monoclinic hafnium oxide, Sr_Hf–C_O pair, ground-state structure at each charge state q
functional: HSE
remark: the pair may not be bound; the supercell may bias an open shell's anisotropy; its two charges lie on unlike sites or axes; a charge isn't stable at this strain; not checked against measurements
ε(-2/-3) − E_VBM at +2% biaxial (001) strain: 3.732 eV

β-Ga2O3 [C2/m], Ti on Ga's site next to Zn on Ga's site, in its lowest form at each charge
functional: HSE
remark: the supercell may bias an open shell's anisotropy; its two charges lie on unlike sites or axes; a charge isn't stable at this strain; not checked against measurements
ε(0/-1) − E_VBM at +2% biaxial (001) strain: 3.897 eV